DFT results

compound; space group; case; functional; ionization potential [eV]
Bi3AsS3; P21/m; (010) surface, 10.3 Å film; DFT-HSE06; 4.88